Computed values

r2SCAN meta-GGA gives H interstitial in amorphous In-Ga-Zn-O (In:Ga:Zn = 2:2:1) (structure 4, 168 atoms per cell) (remark: a learned potential made the glass; the activation energy is too high, to judge by measurements) a long-range E_m from the lowest-energy site in the +1 charge state of 1.33 eV.
r2SCAN+rVV10 gives a free-standing (001) film of 6 cation layers cut from polar orthorhombic (Pca21) Hf0.5Zr0.5O2 (polar axis c, Hf and Zr in alternate planes, with 1 H2O taken up on each face and 1 × (H⁺ taken off on the positive face and H⁺ added on the negative face) per 26 Å² cell) (remark: not checked against measurements) a mean Bader charge of the cations in cation layer 1 from the face the polarization points toward of 2.63 e, a mean Bader charge of the cations in cation layer 2 from the face the polarization points toward of 2.67 e, a mean Bader charge of the cations in cation layer 3 from the face the polarization points toward of 2.67 e, a mean Bader charge of the cations in cation layer 4 from the face the polarization points toward of 2.67 e, a mean Bader charge of the cations in cation layer 5 from the face the polarization points toward of 2.67 e and a mean Bader charge of the cations in cation layer 6 from the face the polarization points toward of 2.66 e.
r2SCAN+rVV10 predicts that V replacing S in isolated single-layer 2H-MoS2 (remark: such values missed their lab check) has a (0/+) thermodynamic transition level above the valence band edge of 0.31 eV, a (0/+) thermodynamic transition level below the conduction band edge of 1.46 eV, a (+1/0) transition level referenced to vacuum of -5.85 eV, a (−/0) thermodynamic transition level above the valence band edge of 1.64 eV, a (−/0) thermodynamic transition level below the conduction band edge of 0.13 eV and a (0/-1) transition level referenced to vacuum of -4.52 eV.
r2SCAN molecular dynamics gives the recoil ejection of Cl from the surface of initially clean Si(100)-p(2×2) (asymmetric dimers) with 3.4 HCl/nm² added (PKA: outermost Cl with 1 Cl–Si bond to the surface, direction: outward normal, cell: 1.18 nm², temperature: 0 K) (remark: this method missed its lab check on differences between elements' cohesive energies; from the kinematics of one elastic head-on hit from behind, so not a sputtering threshold) a lowest helium-ion bombardment energy capable of producing the threshold recoil of 13.6 eV, a lowest neon-ion bombardment energy capable of producing the threshold recoil of 5.38 eV, a lowest argon-ion bombardment energy capable of producing the threshold recoil of 4.99 eV, a lowest krypton-ion bombardment energy capable of producing the threshold recoil of 5.95 eV, a lowest xenon-ion bombardment energy capable of producing the threshold recoil of 7.43 eV and an electron energy at which the maximum energy transfer T_max equals the threshold recoil energy of 74.9 keV.
r2SCAN+rVV10 predicts that the etch step *Hf + *OH + HF(g) + HF(g) → *Hf-F + HF(g) + H2O(g) (HF turning OH into H2O, with a second HF as the proton's relay) on monoclinic HfO2(001) after amination, with 3.8 bridging NH2 and 3.8 bridging OH per nm² (surface area of 1.06 nm² per cell) (remark: not checked against measurements; other bonds change too; the surface is metastable, as it has a lower form) has a ΔE (separated reactants → separated products) of -0.32 eV, a reaction energy from the separated reactants to the adsorbed products, before desorption of -2.29 eV and a desorption energy of the two gaseous products together of 1.97 eV.
PBE0-D3(BJ)/SMD//B3LYP-D4 with 12 explicit outer waters gives the reaction [Ta(SO4)(OH)3(H2O)2] + HSO4⁻ + H⁺ ⇌ [Ta(SO4)2(OH)(H2O)3] + H2O in aqueous solution (ligand, in any protonation state: sulfate) (remark: not checked against measurements, and ωB97M-V/SMD's mean absolute error on binding constants is 1.8 log units) a decimal logarithm of the equilibrium constant K at 25 °C of -6.5.
DD-r2SCAN predicts that aluminum-site silicon (Si_Al) in 2H-aluminum nitride (lowest-energy structure taken separately for each charge) (remark: not checked against measurements) has a min eig(P_ij), elastic dipole tensor, q = +1, E_F − E_VBM = 0 (positive for expansion) of -8.5 eV, an intermediate principal double-force moment of the defect (elastic dipole, positive = expansive), charge +1, Fermi level at the top of the valence band of -8.5 eV and a highest principal component of the elastic dipole tensor, P_max (charge state +1, Fermi level at the valence band maximum, positive for expansion of the host) of 1.8 eV.
DFT (PBEsol) predicts that wurtzite AlN with Sc on 41.7% of the cation sites ((0001) film at -1% biaxial strain, one quasi-random Al28Sc20N48 cell, single domain) (remark: not checked against measurements) has an elastic stiffness C11 of 288 GPa, an elastic stiffness C12 of 153 GPa, an elastic stiffness C13 of 138 GPa, an elastic stiffness C33 of 170 GPa and an elastic stiffness C44 of 90 GPa.